Calculated properties

formula & space group & case & theory & calculated smallest direct gap [eV] \\
\hline
LiSiNO & Pmmn, orthorhombic & - & HSE06 & 5.606 \\
matlockite-type BaFCl & - & - & r²SCAN+D4 & 5.939 \\
TaRb2FrO4 & I-42m, tetragonal & under biaxial strain of +1% in the (001) plane & DD-PBE0 & 6.580 \\
TlK2AsI6 & R3, rhombohedral & - & HSE06 & 1.872 \\
CdSrBa2S4 & P2/m, monoclinic & - & AM05 & 1.792 \\
pyrite-type GeN2 & Pa-3 & - & HSE06 & 4.506 \\
TlLi2AsBr6 & R-3, rhombohedral & using the Li2TlSbBr6 cell parameters & DD-r²SCANH & 4.220 \\
GeSi6C7 & R3m & - & TASK & 3.874 \\